First-principles data

Compound	Theory	Remark	Step-down hop rate per path at 25 °C [s⁻¹]	Step-down hop rate per path at 100 °C [s⁻¹]	Step-down hop rate per path at 250 °C [s⁻¹]	Step-down hop rate per path at 400 °C [s⁻¹]
a single Cu adatom at a B step (with a triangular microfacet), with Zn in every second site of its edge, of Cu(111)	transition-state theory on RPBE with r²SCAN+rVV10's prefactor	the same calculation in r2SCAN+rVV10 missed its lab check on barriers; the added element's arrangement is assumed	88000	2.7e+06	1.3e+08	1.2e+09